Q: What does r2SCAN+rVV10 give for a free-standing (111) slab of polar orthorhombic (Pca21) Hf0.5Zr0.5O2 with 6 cation layers (polar axis along c, alternating Hf and Zr planes, 1 OH⁻ adsorbed on the positive surface and 1 H⁺ on the negative surface per 45 Å² cell) (remark: not checked against measurements; sensitive to the arrangement of H)?
A: The vacuum-level shift on going from the negatively to the positively polarised face is 0.64 eV and the IP − IP_bare (each from the bulk valence band edge and averaged over both faces) is -0.59 eV.

Task: estimate the r2SCAN on r2SCAN+rVV10 geometries result for a free-standing (001) slab of polar orthorhombic (Pca21) HfO2 with 8 cation layers (polar axis: c, cell area: 26 Å², H2O uptake: 2 per face per cell, face labels: as-cut polarization) (remark: not checked against measurements; the film left that phase as it relaxed, and what it became depends on the search; sensitive to the arrangement of H).
Answer: vacuum-level shift on going from the negatively to the positively polarised face -0.45 eV

Q: What does LDA on r2SCAN+rVV10 geometries give for a free-standing (111) film of 5 cation layers cut from polar orthorhombic (Pca21) ZrO2 (polar axis c, with 1 HF taken up on each face per 46 Å² cell) (remark: not checked against measurements; it may have no barrier to the lower form; sensitive to the arrangement of H; only metastable)?
A: The vacuum-level shift on going from the negatively to the positively polarised face is -1.36 eV.